First-principles data

When Re replacing Si (Re_Si) in zinc blende Si₀.₅Ge₀.₅ (ordered compound, not a random alloy, M_tot(q = +1) = 2 μB, M_tot(q = 0) = 1 μB) is calculated with DFT-r2SCAN (remark: one charge would lose its carrier to a band; this method missed its lab check), the donor level (+1/0) above E_v is -0.09 eV and the donor level (+1/0) below E_c is 0.87 eV. We ran G0W0@r2SCAN + r2SCAN+rVV10 relaxation energies on Ru on W's site in 2H-WS2 (P63/mmc) (remark: less sure for a partly filled d or f shell; a lower state may be missing; not converged with the cell's size; not checked against measurements) and found that its acceptor level (0/-1) above E_v is 1.34 eV. When O on N's site beside a vacancy of N in free-standing monolayer h-BN is calculated with r2SCAN+rVV10 with spin–orbit coupling (remark: such values missed their lab check), the double donor level (+2/+1) above E_v is -0.52 eV, the (+2/+1) charge transition level relative to the vacuum level is -6.56 eV, the donor level (+1/0) above E_v is 0.76 eV, the (+1/0) charge transition level relative to the vacuum level is -5.29 eV, the acceptor level (0/-1) above E_v is 3.79 eV and the (0/-1) charge transition level relative to the vacuum level is -2.26 eV. We ran DD-RSH-CAM on Cr at an interstitial site (Crᵢ) in cubic O₃Sc₂ (remark: a lower state may be missing; less sure for a partly filled d or f shell; the carriers may be the host's own; a charge may not be stable; the host's gap may be too wide; this method missed its lab check) and found that its transition level (+4/+3) above E_v is 0.43 eV and its transition level (+4/+3) below E_c is 6.84 eV.